Crystal; Space group; System; Method; Result
ordered In0.25Ga0.75As0.25P0.25Sb0.5; I212121, orthorhombic; -; GGA-PBEsol; formation energy -0.17 eV/atom
Al4Rh3Ru; Pmmm, orthorhombic; neutral oxygen in an interstitial position, 32-atom cell, from the pure elements; GGA-PBEsol; formation energy 0.76 eV